Computed values

tetragonal Cd2GeSiN4 (space group I-4, tetragonal) | PET-OMAD-S (machine-learned potential) | wavenumber of the lowest-lying optical phonon at the Brillouin zone centre (negative if imaginary) 106.1 cm⁻¹
orthorhombic La2Pt8P (space group Amm2, orthorhombic), +0.8% strain applied along the [100] axis | r²SCAN | longest P–X distance (X = first-shell neighbor) 2.454 Å | strain averaged over the two transverse directions -0.262 %
tetragonal Pd2CuSn (space group P4/mmm, tetragonal) | DFT-LDA | density of states N(E) averaged over approximately E_F ± 0.2 eV 0.373 states/eV per atom | average Fermi velocity 7.042 10⁵ m/s
KSiN5O2 (space group P21/c) | GGA-PBEsol (remark: doubtful) | direction-averaged hole mass m_h (harmonic mean) 6.921 m_0
orthorhombic TaNbPd4 (space group Cmmm, orthorhombic), +2% biaxial strain parallel to (001) | BEEF-vdW | density of states N(E) averaged over approximately E_F ± 0.2 eV 0.720 states/eV per atom
orthorhombic Tl2PdSe2 (space group Immm, orthorhombic) | AM05 (remark: doubtful: it includes the strain energy of another functional's geometry) | E_f -0.3 eV atom⁻¹
tetragonal NpSi3 (space group P4/mmm, tetragonal) | MACE-MPA-0 (machine-learned potential) | mean atomic volume 16 Å^3/atom
tetragonal Ba2MgSe2F2 (space group P-4m2, tetragonal), in the Ba2CdSe2F2 lattice | GGA-PBEsol | G_Hill 24.24 GPa | aggregate Young's modulus Y (VRH) 61.84 GPa | elastic stiffness coefficient c11 89.44 GPa | elastic stiffness coefficient c12 19.94 GPa | elastic stiffness coefficient c13 34.92 GPa